Calculations on a freestanding rutile-type TiO2 (P42/mnm) nanosheet with (100) faces and a thickness of 6 cation layers ((2×2) surface cell of 54 Å², 5 HF adsorbed per side) with r²SCAN+rVV10 (remark: not checked against measurements) yield a CN_eff (cation layer 1 from the surface, two-face average) of 5.6, a CN_eff (cation layer 2 from the surface, two-face average) of 5.8 and a CN_eff (cation layer 3 from the surface, two-face average) of 5.9. Calculations on a freestanding ZrO2 membrane with (100) faces and 6 cation layers, derived from the centrosymmetric Pbcn polymorph (top and bottom surfaces each with 1 HF added per 29 Å², Miller indices of the 5.0 × 5.6 × 5.2 Å cell) with r²SCAN+rVV10 (remark: not checked against measurements; the Pbcn crystal isn't quite a minimum) yield a CN_eff (cation layer 1 from the surface, two-face average) of 5.4, a CN_eff (cation layer 2 from the surface, two-face average) of 6.0 and a CN_eff (cation layer 3 from the surface, two-face average) of 5.9. Calculations on a free-standing (0001) film of hexagonal La2O3, space group P-3m1, 4 cation layers thick (indexed with a = 3.9 Å, b = 3.9 Å, c = 6.1 Å, clean slab biaxially strained by -2%) with r²SCAN+rVV10 (remark: not checked against measurements) yield a CN_eff (cation layer 1 from the surface, two-face average) of 4.7 and a CN_eff (cation layer 2 from the surface, two-face average) of 5.9.